Within harmonic transition-state theory on r²SCAN+rVV10//rev-vdW-DF2, the reaction MoI2* → MoI* + I* on Mo(110) precovered with 10.7 N per nm² (1.12 nm² cell) (remark: the same calculation in rev-vdW-DF2 missed its lab check on clean surfaces' barriers; the surface itself rearranges; the layer has a lower arrangement that the search missed; the barrier may be too high, as the path starts above the reactants' lowest state; the layer rearranges into a higher form than its reference, and a lower one may exist) is found to have a log₁₀ of the forward rate constant k$_f$ (s⁻¹) at 200 °C of -2.7, a log₁₀ of the forward rate constant k$_f$ (s⁻¹) at 300 °C of -0.1 and a log₁₀ of the forward rate constant k$_f$ (s⁻¹) at 400 °C of 1.8. Within harmonic transition-state theory on r²SCAN+rVV10//rev-vdW-DF2, CCHCHCHCHC(ads) → CCHCHCHCC(ads) + H(ads) on Ir(111) at an O precoverage of 5.8 nm⁻² (supercell area of 1.03 nm²) (remark: the same calculation in rev-vdW-DF2 missed its lab check on clean surfaces' barriers; the barrier may be too high, as the path starts above the reactants' lowest state) is found to have a log₁₀ of the forward rate constant k$_f$ (s⁻¹) at 200 °C of -3.6, a log₁₀ of the forward rate constant k$_f$ (s⁻¹) at 300 °C of -0.7, a log₁₀ of the forward rate constant k$_f$ (s⁻¹) at 400 °C of 1.3 and a log10 of the site-normalized backward rate constant in s⁻¹ at unit coverages, 300 °C of 1.0. Within harmonic transition-state theory on optB88-vdW//rev-vdW-DF2, the reaction Ru(CH3)Cp(CO)2* + O* → Ru(CH3)Cp(CO)* + CO2* on Ru(0001) (remark: the same calculation in rev-vdW-DF2 missed its lab check on barriers; a lower path, on which other bonds change too, may exist) is found to have a log10 of the site-normalized forward rate constant in s⁻¹ at unit coverages, 200 °C of -5.4, a log10 of the site-normalized forward rate constant in s⁻¹ at unit coverages, 300 °C of -2.3, a log10 of the site-normalized forward rate constant in s⁻¹ at unit coverages, 400 °C of -0.1 and a log10 of the site-normalized backward rate constant in s⁻¹ at unit coverages, 300 °C of 5.4. Within harmonic transition-state theory on optB88-vdW//rev-vdW-DF2, the reaction RhO(cod)* → RhO* + cod* on Rh(211) (cod: 1,5-cyclooctadiene) (remark: the same calculation in rev-vdW-DF2 missed its lab check on barriers) is found to have a log₁₀ of the forward rate constant k$_f$ (s⁻¹) at 200 °C of 6.9, a log₁₀ of the forward rate constant k$_f$ (s⁻¹) at 300 °C of 8.0, a log₁₀ of the forward rate constant k$_f$ (s⁻¹) at 400 °C of 8.8 and a log10 of the site-normalized backward rate constant in s⁻¹ at unit coverages, 300 °C of 4.9. Within harmonic transition-state theory on RPBE//rev-vdW-DF2, *AlBrI$_3$ → *AlBrI$_2$ + *I on Al$_3$Ta(110) (Al-terminated) (remark: a bond is so stretched that an adsorbate may be little more than its pieces; an earlier saddle may be higher) is found to have a log₁₀ of the forward rate constant k$_f$ (s⁻¹) at 200 °C of 11.7, a log₁₀ of the forward rate constant k$_f$ (s⁻¹) at 300 °C of 11.8 and a log₁₀ of the forward rate constant k$_f$ (s⁻¹) at 400 °C of 11.8. Within harmonic transition-state theory on r²SCAN+rVV10//rev-vdW-DF2, the reaction H2O* + Cl* → HCl* + OH* on Si-terminated hexagonal MoSi2(10-11) (remark: the same calculation in rev-vdW-DF2 missed its lab check on barriers) is found to have a log10 of the site-normalized forward rate constant in s⁻¹ at unit coverages, 200 °C of 7.9, a log10 of the site-normalized forward rate constant in s⁻¹ at unit coverages, 300 °C of 8.7, a log10 of the site-normalized forward rate constant in s⁻¹ at unit coverages, 400 °C of 9.2 and a log10 of the site-normalized backward rate constant in s⁻¹ at unit coverages, 300 °C of 10.2. the reaction CHCN* → CH* + CN* on Si-terminated CoSi2(111) was studied in harmonic transition-state theory on r²SCAN+rVV10//rev-vdW-DF2 (remark: the same calculation in rev-vdW-DF2 missed its lab check on barriers), where its log₁₀ of the forward rate constant k$_f$ (s⁻¹) at 200 °C equals -2.5, its log₁₀ of the forward rate constant k$_f$ (s⁻¹) at 300 °C equals 0.2, its log₁₀ of the forward rate constant k$_f$ (s⁻¹) at 400 °C equals 2.1 and its log10 of the site-normalized backward rate constant in s⁻¹ at unit coverages, 300 °C equals 7.2. the reaction Ti(CH3CH(CH3)O)4* → Ti(CH3CH(CH3)O)3* + CH3CH(CH3)O* on Si-terminated C54-TiSi2(111) precovered with 17.6 Ti per nm² (1.82 nm² cell) was studied in harmonic transition-state theory on RPBE//rev-vdW-DF2 (remark: an adsorbed state may be short-lived; only an estimate, as no saddle converged; may be too fast, as any rise to the separated fragments isn't counted), where its log₁₀ of the forward rate constant k$_f$ (s⁻¹) at 200 °C equals 10.5, its log₁₀ of the forward rate constant k$_f$ (s⁻¹) at 300 °C equals 10.8 and its log₁₀ of the forward rate constant k$_f$ (s⁻¹) at 400 °C equals 11.1. the reaction Sc(MeCp)2* → Sc(cyclo[C(CH2)CHCHCHCH])(MeCp)* + H* on Al/Sc-terminated Al3Sc(111) was studied in harmonic transition-state theory on optB88-vdW//rev-vdW-DF2 (remark: the same calculation in rev-vdW-DF2 missed its lab check on barriers), where its log₁₀ of the forward rate constant k$_f$ (s⁻¹) at 200 °C equals 1.9, its log₁₀ of the forward rate constant k$_f$ (s⁻¹) at 300 °C equals 3.8, its log₁₀ of the forward rate constant k$_f$ (s⁻¹) at 400 °C equals 5.2 and its log10 of the site-normalized backward rate constant in s⁻¹ at unit coverages, 300 °C equals 3.8. *CHNH → *CNH + *H on the Co/Si-terminated CoSi(100) facet was studied in harmonic transition-state theory on RPBE//rev-vdW-DF2, where its log₁₀ of the forward rate constant k$_f$ (s⁻¹) at 200 °C equals 7.0, its log₁₀ of the forward rate constant k$_f$ (s⁻¹) at 300 °C equals 8.3, its log₁₀ of the forward rate constant k$_f$ (s⁻¹) at 400 °C equals 9.3 and its log10 of the site-normalized backward rate constant in s⁻¹ at unit coverages, 300 °C equals 6.5. the formation of Mo(NH$_2$)* and N(CH$_3$)$_2$* from Mo(N(CH$_3$)$_2$)(NH$_2$)* on the Mo/N-terminated (001) facet of β-phase Mo$_2$N was studied in harmonic transition-state theory on rev-vdW-DF2 (remark: this method missed its lab check on barriers; the saddle has no imaginary mode on a rigid slab; an earlier saddle may be higher), where its log₁₀ of the forward rate constant k$_f$ (s⁻¹) at 200 °C equals 0.5, its log₁₀ of the forward rate constant k$_f$ (s⁻¹) at 300 °C equals 2.6, its log₁₀ of the forward rate constant k$_f$ (s⁻¹) at 400 °C equals 4.2 and its log10 of the site-normalized backward rate constant in s⁻¹ at unit coverages, 300 °C equals 11.0.